Computed values

Within r2SCAN+rVV10, Sn2Si5Ge7 (space group P1) is found to have a calculated largest spacing between adjacent energy levels near the Fermi level of 0.502 eV and a calculated energy gap between occupied and unoccupied states of 0.502 eV.

Co substituting for Ir in Nb2Ir2GaBi (space group Fdd2) (1 in 8) was studied in DD-r2SCANH, where its calculated largest spacing between adjacent energy levels near the Fermi level equals 0.887 eV and its calculated energy gap between occupied and unoccupied states equals 0.887 eV.

Within DFT-HSE06, Ge1 Sn4 Te5 (11-20) (space group R-3m) (t_film = 4.4 Å) (remark: doubtful: it includes the strain energy of another functional's geometry) is found to have a specific surface energy of 0.1 J m-2.

Within DFT-PBEsol, Ba1 Cu1 Lu1 S3 (space group Cmcm) is found to have a strong-absorption onset (α = 10 μm⁻¹) of 2.956 eV, a reflectance (589 nm) of 26.15 %, a n(589 nm) of 3.088, an imaginary part of the refractive index at 589 nm of 0.120, a n(193 nm) of 2.253 and an imaginary part of the refractive index at 193 nm of 1.673.

Within r2SCAN-L, cadmium on the gallium site (Cd(Ga)) in Ga1 Ru4 Sc5 (space group P4/mmm) (on 1 of 4 sublattice sites) is found to have a near-Fermi-level density of states (DOS, window half-width ≈ 0.4 eV) of 0.683 states/eV per atom.

inverse Heusler Mn2CoSb (110) (t_film = 8.3 Å) was studied in SCAN+rVV10, where its near-Fermi-level density of states (DOS, window half-width ≈ 0.2 eV) equals 0.496 states/eV per atom, its spin polarisation in the vicinity of the Fermi level equals -10.71 % and its maximum local spin moment equals 3.876 μ_B.

Mo1 Nb2 W1 (space group F-43m) was studied in SCAN, where its near-Fermi-level density of states (DOS, window half-width ≈ 0.4 eV) equals 0.646 states/eV per atom.

Within PET-OMat-S (machine-learned potential), Al2 As4 Sr3 (space group C2/m) is found to have a bulk modulus of 36 GPa.